Simulation summary

BiLa<sub>4</sub>Sb<sub>2</sub>P (P2/m); r2SCAN+rVV10; reflectivity for light of wavelength 450 nm 39 %; reflectivity for light of wavelength 550 nm 34 %; reflectivity for light of wavelength 633 nm 33 %; reflectivity for light of wavelength 650 nm 34 %
Mg<sub>5</sub>La<sub>2</sub> (Ibam); DFT (r2SCAN); reflectivity for light of wavelength 450 nm 59 %; reflectivity for light of wavelength 550 nm 62 %; reflectivity for light of wavelength 633 nm 64 %; reflectivity for light of wavelength 650 nm 63 %